{"compound": "InGaZnO₄ in a low-density amorphous state at 5.24 g/cm³", "system": "O atom (bonded to 1 In, 1 Ga and 1 Zn; 2.68 Å from the defect) at interstitial H (charge -1; as a hydroxyl; nearest metals Zn at 2.4 Å, In at 2.7 Å, Zn at 2.8 Å, In at 2.9 Å and In at 2.9 Å)", "method": "r2SCAN", "remark": "not checked against measurements; a learned potential made the glass; it may ionize in a larger cell; metals trap two of the electrons, and in HSE06 such forms are almost never as stable as charge +1; without the cell's charged background, about 0.2 eV higher per unit of positive charge; with the core hole its sign may differ", "initial-state chemical shift of the O 1s binding energy from its mean in the defect-free film [eV]": -0.24, "initial-state O 1s core-level shift (CLS) from the same atom's binding energy in the pristine structure [eV]": -0.26}